With DFT-HSE06, we obtain for an O monovacancy (VO) in o-HfO2 in Pca2_1, no. 29 (charge -1, spin 1/2, on the O site with 4 Hf at a mean 2.18 Å, about C1 symmetry, nucleus: O with 3 Hf at 2.02 to 2.17 Å, 5.5 Å from the atom with the most spin) (remark: the electron may be partly the host's own) a ¹⁷O A-tensor eigenvalue of smallest magnitude of -6.43 MHz, an intermediate-magnitude principal value of the ¹⁷O hyperfine tensor of -6.48 MHz, a ¹⁷O A-tensor eigenvalue of largest magnitude of -8.97 MHz and a core correction A1c to the ¹⁷O Fermi-contact hyperfine coupling of 0.49 MHz.

With DFT-HSE06, we obtain for a vacancy of O next to interstitial H in alpha-quartz SiO2 in P3221 (charge 0, spin 1/2, about C1 symmetry, nucleus: O with 2 Si at 1.61 to 1.62 Å, 3.36 Å from the atom with the most spin) (remark: this charge is never the stable one) a ¹⁷O A-tensor eigenvalue of smallest magnitude of -9.94 MHz, an intermediate-magnitude principal value of the ¹⁷O hyperfine tensor of -9.99 MHz, a ¹⁷O A-tensor eigenvalue of largest magnitude of -16.0 MHz and a core correction A1c to the ¹⁷O Fermi-contact hyperfine coupling of 1.20 MHz.

With DFT-HSE06, we obtain for a native Al interstitial (Al_i) in α-Al2O3 in R-3c, no. 167 (charge -2, spin 1/2, about C3 symmetry, nucleus: O with 4 Al at 1.85 to 1.94 Å, 1.89 Å from the atom with the most spin, mean of 3 alike) (remark: the state is in doubt) a ¹⁷O A-tensor eigenvalue of smallest magnitude of -40.1 MHz, an intermediate-magnitude principal value of the ¹⁷O hyperfine tensor of -40.4 MHz, a ¹⁷O A-tensor eigenvalue of largest magnitude of -61.8 MHz and a core correction A1c to the ¹⁷O Fermi-contact hyperfine coupling of 4.94 MHz.